DFT results

r2SCAN+rVV10 run on Si(100)(2×1) with two Cl atoms per dimer (one on each Si), etch step (*Si)2(*SiCl)Si• + CHF3(g) → (*Si)2(*SiCl)SiF + CHF2(g) (the dangling bond taking F from CHF3), 1.18 nm² cell (remark: not checked against measurements) finished: pre-reaction adsorption energy (negative = favorable) = -0.20 eV, reaction energy ΔEr (free reactants → free products) = -0.32 eV, energy of the adsorbed products relative to the separated reactants = -0.47 eV, desorption energy of the gas-phase product = 0.15 eV
HSE06-D3(BJ)//r2SCAN+rVV10 with a ωB97M-V cluster correction run on OH-functionalized amorphous SiO2 at 4.1 OH/nm², etch step (*O)3SiF + CHF3(g) → (*O)2SiF2 + *OCHF2 (CHF3 breaking the Si-O back bond), at the Si that starts bonded to F at 1.58, O at 1.60, O at 1.61 and O at 1.63 Å, whose 1.63 Å bond breaks, 1.45 nm² cell (remark: not checked against measurements; one patch of a glass that a learned potential made; one site of one small amorphous model; the reference surface relaxed to a lower form; the surface is metastable, as it has a lower form) finished: pre-reaction adsorption energy (negative = favorable) = -0.31 eV, relative energy of the product (separated reactants = 0) = -1.35 eV
r2SCAN+rVV10 run on Si0.5Ge0.5(100)-(2×1), with one F on each dimer atom, etch step (*Si)SiF3 + F2(g) → *SiF + SiF4(g) (F2 breaking the last Si-Si back bond; once the site has reacted with 2 F2), at a site where one Si atom starts bonded to F at 1.56, F at 1.59, F at 1.60, Si at 2.34 Å, 1.22 nm² cell (remark: not checked against measurements; one random arrangement of the alloy) finished: pre-reaction adsorption energy, negative for a bound state = -0.19 eV, reaction energy ΔE = E(separated products) − E(separated reactants) = -7.65 eV
r2SCAN+rVV10 run on otherwise Cl-covered Ge(001)-2×1, reaction Ge2H6(g) → GeH3* + GeH3* (dissociative adsorption) at the two atoms of one dimer (bare Ge and bare Ge), 2.56 nm² cell (remark: not checked against measurements) finished: adsorption energy prior to reaction, negative for binding = -0.85 eV, product energy referenced to the separated reactants = -2.22 eV